Calculated properties

When orthorhombic KU<sub>2</sub>Se<sub>6</sub> in Immm is calculated with r²SCAN+rVV10, the net magnetization is 0.46 Bohr magnetons per atom. We ran r²SCAN on trigonal Sc<sub>2</sub>MnZn<sub>6</sub> in P-3m1 and found that its net magnetization is 0.00 Bohr magnetons per atom. When tetragonal Pt<sub>5</sub>Au in P4/mmm is calculated with r²SCAN, the net magnetization is 0.25 Bohr magnetons per atom. When orthorhombic MnSn<sub>3</sub> in Cmce is calculated with r²SCAN, the net magnetization is 0.00 Bohr magnetons per atom. When hexagonal Ti<sub>5</sub>AlSn<sub>3</sub> in P6<sub>3</sub>/mcm is calculated with r²SCAN, the net magnetization is 0.00 Bohr magnetons per atom. When GdTc4Ge2 in Cmmm is calculated with r²SCAN, the net magnetization is 0.00 Bohr magnetons per atom. We ran r²SCAN+rVV10 on monoclinic NaBeTiTe<sub>3</sub> in P2<sub>1</sub>/m and found that its net magnetization is 0.17 Bohr magnetons per atom. We ran r²SCAN+rVV10 on Rb2MnSe3 in Cmcm and found that its net magnetization is 0.50 Bohr magnetons per atom. When monoclinic Na<sub>4</sub>FeO<sub>3</sub> in P2<sub>1</sub>/c is calculated with r²SCAN+U, the net magnetization is 0.00 Bohr magnetons per atom. When full-Heusler Fe<sub>2</sub>TiSb is calculated with r²SCAN, the net magnetization is 0.00 Bohr magnetons per atom. We ran r²SCAN on rhombohedral Pu<sub>2</sub>Ir<sub>3</sub>Zn in R-3m and found that its net magnetization is 0.00 Bohr magnetons per atom. When hexagonal NiCu<sub>3</sub> in P-6m2 is calculated with r²SCAN, the net magnetization is 0.00 Bohr magnetons per atom. When Th2Au3Ga in Pmm2 is calculated with r²SCAN, the net magnetization is 0.08 Bohr magnetons per atom. When cubic MnIrZn<sub>2</sub> in Fm-3m is calculated with r²SCAN, the net magnetization is 0.00 Bohr magnetons per atom. When tetragonal CoRhPt<sub>2</sub> in P4/mmm is calculated with r²SCAN, the net magnetization is 0.79 Bohr magnetons per atom. When rhombohedral NaCa<sub>3</sub>RhO<sub>6</sub> in R-3c is calculated with r²SCAN, the net magnetization is 0.00 Bohr magnetons per atom. We ran r²SCAN+U on Cs2NaCoO4 in P21/m and found that its net magnetization is 0.00 Bohr magnetons per atom. When monoclinic Sr2CoMoO6 in P21/c, no. 14 is calculated with r²SCAN+U, the net magnetization is 0.00 Bohr magnetons per atom. We ran r²SCAN+rVV10 on rhombohedral AgMnTe<sub>3</sub> in R-3 and found that its net magnetization is 0.52 Bohr magnetons per atom. When orthorhombic ZrMnGa in Imma is calculated with r²SCAN, the net magnetization is 0.83 Bohr magnetons per atom. When cubic TiMnCoPt in F-43m is calculated with r²SCAN, the net magnetization is 1.49 Bohr magnetons per atom. When hexagonal CrMnIr<sub>6</sub> in P-6m2 is calculated with r²SCAN, the net magnetization is 0.09 Bohr magnetons per atom. We ran r²SCAN+rVV10 on monoclinic KMgPdCl<sub>6</sub> in C2 and found that its net magnetization is 0.00 Bohr magnetons per atom. We ran r²SCAN on tetragonal Co<sub>8</sub>Pt in I4/mmm and found that its net magnetization is 1.72 Bohr magnetons per atom.